DFT results

Q: What does r2SCAN with semicore states give for a Zn atom (bonded to 4 O at 1.96 to 2.05 Å) in low-density amorphous InGaZnO$_{4}$ (5.24 g/cm³) (defect-free, quenched sample 8) (remark: such values missed their lab check; a learned potential made the glass; the sign means little, as η is near 1)?
A: The C_Q (e²qQ/h) of ⁶⁷Zn is -12.9 MHz.

Task: estimate the LAK on r2SCAN geometries result for a Zn atom (bonded to 4 O; 3.62 Å from the defect) at interstitial H (charge +1; as a hydroxyl; nearest metals Zn at 2.4 Å, In at 2.5 Å, In at 2.7 Å, Ga at 3.0 Å and In at 3.0 Å) in amorphous In-Ga-Zn oxide (In:Ga:Zn = 3:1:2) (remark: such values missed their lab check; a learned potential made the glass).
Answer: C_Q (e²qQ/h) of ⁶⁷Zn 22.1 MHz

Task: estimate the HSE06 on r2SCAN geometries result for a Zn atom (bonded to 4 O at 1.97 to 2.00 Å) in amorphous Ga-Zn-O with Ga:Zn = 1:5 (defect-free, quenched sample 1) (remark: such values missed their lab check; a learned potential made the glass).
Answer: C_Q (e²qQ/h) of ⁶⁷Zn 11.3 MHz

Q: What does LAK on r2SCAN geometries give for a Zn atom (bonded to 4 O; 3.15 Å from the defect) at interstitial H (charge -1; as a hydroxyl; nearest metals Zn at 2.3 Å, Zn at 2.5 Å, Zn at 2.6 Å, In at 2.7 Å and Zn at 3.0 Å) in amorphous In-Zn-O with In:Zn = 1:3 (remark: such values missed their lab check; a learned potential made the glass; it may ionize in a larger cell; metals trap two of the electrons, and in HSE06 such forms are almost never as stable as charge +1)?
A: The C_Q (e²qQ/h) of ⁶⁷Zn is 15.3 MHz.

Q: What does r2SCAN meta-GGA give for a Zn atom (bonded to 4 O; 3.17 Å from the defect) at interstitial H (charge -1; as H on metal; nearest metals Ga at 1.6 Å, Zn at 1.9 Å, Zn at 2.3 Å, In at 3.0 Å and Zn at 3.2 Å) in amorphous multicomponent oxide with In, Ga and Zn cations in a mole ratio of 1:1:2 (remark: such values missed their lab check; a learned potential made the glass; usually not the lowest form at this charge; includes a lasting rearrangement of the glass)?
A: The C_Q (e²qQ/h) of ⁶⁷Zn is 21.5 MHz and the electric field gradient asymmetry parameter is 0.81.

Task: estimate the r2SCAN meta-GGA result for a Zn atom (bonded to 4 O at 1.99 to 2.09 Å) in amorphous In-Zn-O with In:Zn = 1:5 (defect-free, quenched sample 1) (remark: such values missed their lab check; a learned potential made the glass).
Answer: C_Q (e²qQ/h) of ⁶⁷Zn 28.5 MHz and electric field gradient asymmetry parameter 0.36

Q: What does HSE06 on r2SCAN geometries give for a Zn atom (bonded to 4 O; 2.80 Å from the defect) at interstitial H (charge -1; as H on metal; nearest metals In at 1.8 Å, Zn at 1.9 Å, In at 2.5 Å, In at 2.8 Å and Zn at 2.8 Å) in amorphous In-Zn oxide (In:Zn = 1:1) (remark: such values missed their lab check; a learned potential made the glass; usually not the lowest form at this charge)?
A: The C_Q (e²qQ/h) of ⁶⁷Zn is 11.5 MHz.

Q: What does LAK on r2SCAN geometries give for a Zn atom (bonded to 4 O; 3.28 Å from the defect) at an O vacancy holding two H (charge 0; as two H on metals; the missing O was bonded to 3 In and 1 Zn; nearest metals Zn at 2.1 Å, In at 2.2 Å, In at 2.3 Å, In at 2.5 Å and Zn at 3.1 Å) in amorphous In-Ga-Zn oxide (In:Ga:Zn = 4:2:3) (remark: such values missed their lab check; a learned potential made the glass)?
A: The C_Q (e²qQ/h) of ⁶⁷Zn is 15.9 MHz.

Q: What does HSE06 on r2SCAN geometries give for a Zn atom (bonded to 4 O; 2.33 Å from the defect) at interstitial H (charge +1; as a hydroxyl; nearest metals Zn at 2.3 Å, In at 2.3 Å, Zn at 2.4 Å, Ga at 2.7 Å and Zn at 3.0 Å) in amorphous In-Ga-Zn oxide (In:Ga:Zn = 2:1:3) (remark: such values missed their lab check; a learned potential made the glass)?
A: The C_Q (e²qQ/h) of ⁶⁷Zn is -14.5 MHz.

Q: What does HSE06 on r2SCAN geometries give for a Zn atom (bonded to 5 O; 3.20 Å from the defect) at interstitial H (charge -1; as H on metal; nearest metals Ga at 1.6 Å, Ga at 2.1 Å, Ga at 2.9 Å, Zn at 3.1 Å and Zn at 3.2 Å) in amorphous Ga-Zn-O with Ga:Zn = 2:1 (remark: such values missed their lab check; a learned potential made the glass; usually not the lowest form at this charge; includes a lasting rearrangement of the glass)?
A: The C_Q (e²qQ/h) of ⁶⁷Zn is -13.2 MHz.

Task: estimate the HSE06 on r2SCAN geometries result for a Zn atom (bonded to 4 O; 3.68 Å from the defect) at an O vacancy (charge +2; the missing O was bonded to 1 Ga and 3 Zn; nearest metals Ga at 2.1 Å, Zn at 2.2 Å, Zn at 2.3 Å, Zn at 2.7 Å and Zn at 3.2 Å) in amorphous multicomponent oxide with In, Ga and Zn cations in a mole ratio of 2:1:2 (remark: such values missed their lab check; a learned potential made the glass; includes a lasting rearrangement of the glass).
Answer: C_Q (e²qQ/h) of ⁶⁷Zn -15.5 MHz

Q: What does HSE06 on r2SCAN geometries give for a Zn atom (bonded to 5 O; to 4 O without the defect; 3.79 Å from the defect) at an O vacancy (charge +2; the missing O was bonded to 1 In, 1 Ga and 1 Zn; nearest metals Zn at 1.7 Å, Ga at 2.0 Å, In at 2.3 Å, Ga at 2.6 Å and Ga at 2.8 Å) in amorphous multicomponent oxide with In, Ga and Zn cations in a mole ratio of 1:3:2 (remark: such values missed their lab check; a learned potential made the glass)?
A: The C_Q (e²qQ/h) of ⁶⁷Zn is 21.7 MHz.

Q: What does LAK on r2SCAN geometries give for a Zn atom (bonded to 4 O; 2.63 Å from the defect) at interstitial H (charge +1; as a hydroxyl; nearest metals Zn at 2.3 Å, In at 2.4 Å, In at 2.5 Å, Zn at 2.6 Å and In at 3.0 Å) in amorphous multicomponent oxide with In, Ga and Zn cations in a mole ratio of 5:1:6 (remark: such values missed their lab check; a learned potential made the glass)?
A: The C_Q (e²qQ/h) of ⁶⁷Zn is 27.6 MHz.

Task: estimate the LAK on r2SCAN geometries result for a Zn atom (bonded to 4 O at 1.92 to 2.06 Å) in amorphous In-Ga-Zn oxide (In:Ga:Zn = 2:2:1) (defect-free, quenched sample 2) (remark: such values missed their lab check; a learned potential made the glass; the sign means little, as η is near 1).
Answer: C_Q (e²qQ/h) of ⁶⁷Zn 26.6 MHz

Q: What does HSE06 on r2SCAN geometries give for a Zn atom (bonded to 4 O; 3.59 Å from the defect) at an O vacancy holding two H (charge +2; as one H on metal and a hydroxyl; the missing O was bonded to 1 Ga and 3 Zn; nearest metals Ga at 1.9 Å, Zn at 1.9 Å, Zn at 2.1 Å, Zn at 2.8 Å and Zn at 3.3 Å) in amorphous Ga-Zn oxide (Ga:Zn = 1:2) (remark: such values missed their lab check; a learned potential made the glass)?
A: The C_Q (e²qQ/h) of ⁶⁷Zn is 28.2 MHz.

Task: estimate the r2SCAN meta-GGA result for a Zn atom (bonded to 5 O at 1.98 to 2.17 Å) in amorphous In-Zn-O with In:Zn = 2:1 (defect-free, quenched sample 1) (remark: such values missed their lab check; a learned potential made the glass).
Answer: C_Q (e²qQ/h) of ⁶⁷Zn 25.9 MHz and electric field gradient asymmetry parameter 0.14